{"formula": "Mn3FeCoPd2Ni", "sg": "C2/m, No. 12", "xc": "DFT-r2SCAN", "remark": "doubtful: it includes the strain energy of another functional's geometry", "Fe4CoPd2Ni–Mn4CoPd2Ni mixing energy (I4/mmm endmembers as reference) [meV/atom]": 16.40}